First-principles data

| formula | symmetry | case | functional | work function [eV] | measured |
|---|---|---|---|---|---|
| As₂InSe₆(101̄) surface | C2/c | - | r2SCAN+rVV10 | 5.75 | - |
| Nb₃O₆Zr(213̄0) surface | P6₃22 | - | DFT-r2SCAN | 3.48 | - |
| GeLu₃S₂(103) surface | Immm | - | DFT-r2SCAN | 3.09 | - |
| AlNSc₃(210) surface | Pm3̄m | - | DFT-r2SCAN | 3.28 | - |
| C40 Si₂Ta(0001) surface | - | - | r2SCAN+rVV10 | 4.27 | Si2Ta (P6222): work function = 4.71 eV (298 K) |
| Rh₃Ru(101̄4) surface | R3̄m | - | DFT-PBEsol | 5.23 | - |
| Sc5O6 | C2/m | (10-1) surface | DFT-r2SCAN | 1.80 | - |
| SrTaN2 | R-3m | (10-17) surface | DFT-r2SCAN | 2.58 | - |